Simulation summary

* Y2HoCs3Se6 (C2/m): PBEsol (remark: doubtful: the cells may be in different spin or electronic states, so their differences needn't come from the stated change) calculated energy gap 0.48 eV
* Sc₂AgAuSn₂S₈ (Imm2, #44): HSE06 calculated energy gap 0.85 eV
* KMnSbI6 (P312), (11-20) surface, 15.1 Å film: HSE06 calculated energy gap 3.11 eV
* HfNi₂B₂ (100) (I4/mmm, #139), 6.8 Å film: HSE06 calculated energy gap 0.00 eV
* ZrSeHI (R3m, #160), sheet, 2 layers: HSE12s calculated energy gap 0.95 eV
* Ta₃Ge₂ (100) (P4/mbm, #127), 10.2 Å film: HSE06 calculated energy gap 0.00 eV
* Sr4Au2N (I4/mmm), (001) surface, 15.7 Å film: HISS calculated energy gap 0.00 eV
* Ti₂Mo₃ (100) (C2/m, #12), 12.7 Å film: r2SCAN+rVV10 calculated energy gap 0.00 eV
* TiNb₂CN₂ (110) (I4/mmm, #139), 6.5 Å film: r2SCAN+SOC calculated energy gap 0.00 eV
* AuRhGeS4 (Imma): GW (G0W0@r2SCAN) calculated energy gap 1.31 eV
* Pd₃In (311) (Pm3̄m, #221), 3.6 Å film: HSE06 calculated energy gap 0.00 eV
* K2PtH4 (P42/mnm): HSE06 calculated energy gap 4.40 eV
* ordered Mg₀.₆₂₅Zn₀.₃₇₅O (Pm, #6): HSE06 calculated energy gap 3.96 eV
* Zn₃S₂Te (101̄0) (P6₃mc, #186), 10.3 Å film: HSE03+SOC calculated energy gap 1.09 eV
* LaTa₂Fe₃ (110) (P4/mmm, #123), 8.6 Å film: HSE06 calculated energy gap 0.00 eV
* Rb₂InBiBr₄Cl₂ (P1, #1): PBEsol calculated energy gap 1.20 eV